DFT results

LAK on r2SCAN geometries predicts that an O atom (bonded to 1 In and 2 Ga; 3.29 Å from the defect) at an O vacancy (charge +2; the missing O was bonded to 2 Ga and 1 Zn; nearest metals Ga at 2.3 Å, Ga at 2.8 Å, Zn at 3.4 Å and In at 4.0 Å) in InGaZnO4 (amorphous, low density, 5.24 g/cm³) (remark: such values missed their lab check; a learned potential made the glass) has a ¹⁷O quadrupolar coupling constant C_Q of 4.19 MHz.